a-Ga0.6Nb0.4O1.9 in contact with 4H-SiC | dielectric-dependent PBE0 (remark: a learned potential made the glass) | calculated insulator gap: 5.676 eV
a-Hf0.6Sc0.4O1.8 in contact with Ge | dielectric-dependent PBE0 (remark: a learned potential made the glass; this method failed its lab check) | calculated insulator gap: 6.074 eV
amorphous Hf0.8Sr0.2O1.8 on GaN | dielectric-dependent PBE0 (remark: a learned potential made the glass) | calculated insulator gap: 6.338 eV
a-Y0.5Zr0.5O1.5N0.17 in contact with GaN | dielectric-dependent PBE0 (remark: a learned potential made the glass) | calculated insulator gap: 4.931 eV
a-Nd0.8B0.2O1.29N0.14 in contact with Ge | dielectric-dependent PBE0 (remark: a learned potential made the glass; this method failed its lab check; 4f levels left out) | calculated insulator gap: 4.667 eV
amorphous P0.6Hf0.4O1.97N0.22 on 4H-SiC | dielectric-dependent PBE0 (remark: a learned potential made the glass) | calculated insulator gap: 7.649 eV
amorphous Ta0.7Lu0.3O2.2 on GaN | dielectric-dependent PBE0 (remark: a learned potential made the glass) | calculated insulator gap: 5.658 eV
amorphous Al0.9La0.1O1.5 on GaN | dielectric-dependent PBE0 (remark: a learned potential made the glass) | calculated insulator gap: 7.063 eV
amorphous ZrO2 on monolayer WSe2 | dielectric-dependent PBE0 (remark: a learned potential made the glass; this method failed its lab check) | calculated insulator gap: 5.448 eV
a-Zr0.7Hf0.3O1.22N0.52 in contact with 4H-SiC | dielectric-dependent PBE0 (remark: a learned potential made the glass) | calculated insulator gap: 3.828 eV
amorphous Al0.9Be0.1O1.24N0.14 on GaN | dielectric-dependent PBE0 (remark: a learned potential made the glass) | calculated insulator gap: 6.525 eV
a-ScO1.29N0.14 in contact with GaN | dielectric-dependent PBE0 (remark: a learned potential made the glass) | calculated insulator gap: 5.055 eV
a-Hf0.8Al0.2O1.9 in contact with Ge | dielectric-dependent PBE0 (remark: a learned potential made the glass; this method failed its lab check) | calculated insulator gap: 6.390 eV
a-La0.9Lu0.1O1.5 in contact with GaN | dielectric-dependent PBE0 (remark: a learned potential made the glass) | calculated insulator gap: 5.000 eV
a-Nb0.9Ti0.1O2.45 in contact with GaAs | dielectric-dependent PBE0 (remark: a learned potential made the glass; this method failed its lab check) | calculated insulator gap: 5.402 eV
a-HfO2 in contact with AlGaAs2 | dielectric-dependent PBE0 (remark: a learned potential made the glass; this method failed its lab check) | calculated insulator gap: 6.231 eV
a-Zr0.7Ti0.3O2 in contact with GaN | dielectric-dependent PBE0 (remark: a learned potential made the glass) | calculated insulator gap: 4.975 eV
a-Al0.8Ca0.2O1.4 in contact with monolayer WSe2 | dielectric-dependent PBE0 (remark: a learned potential made the glass; this method failed its lab check) | calculated insulator gap: 6.987 eV
a-Ga0.7Zr0.3O1.65 in contact with GaN | dielectric-dependent PBE0 (remark: a learned potential made the glass) | calculated insulator gap: 5.302 eV
amorphous NbYO4 on 4H-SiC | dielectric-dependent PBE0 (remark: a learned potential made the glass) | calculated insulator gap: 5.455 eV
amorphous Ta0.9Sr0.1O2.35 on 4H-SiC | dielectric-dependent PBE0 (remark: a learned potential made the glass) | calculated insulator gap: 5.734 eV
a-Dy0.8Zn0.2O1.4 in contact with InP | dielectric-dependent PBE0 (remark: a learned potential made the glass; this method failed its lab check; 4f levels left out) | calculated insulator gap: 5.090 eV
a-P0.7Sc0.3O2.2 in contact with GaN | dielectric-dependent PBE0 (remark: a learned potential made the glass) | calculated insulator gap: 9.079 eV
a-Hf2Y2O7 in contact with InGaAs2 | dielectric-dependent PBE0 (remark: a learned potential made the glass; this method failed its lab check) | calculated insulator gap: 6.184 eV